{"compound": "CuCdAlTe3", "space_group": "No. 8", "method": "an optimally tuned hybrid (PBE-based, with a spin-orbit correction)", "excess of the minimum direct energy gap over Eg as predicted by the optimally tuned hybrid [eV]": 0.00}
{"compound": "hexagonal perovskite Ba5Nb4O15", "method": "an optimally tuned hybrid (PBE-based, with a spin-orbit correction)", "excess of the minimum direct energy gap over Eg as predicted by the optimally tuned hybrid [eV]": 0.03}